Simulation summary

| formula | symmetry | system | functional | P local moment for q = -2 (PAW sphere) [μB] |
|---|---|---|---|---|
| zinc-blende ZnS | F-43m | P substituting for Zn (P(Zn)) | r²SCAN | 0.33 |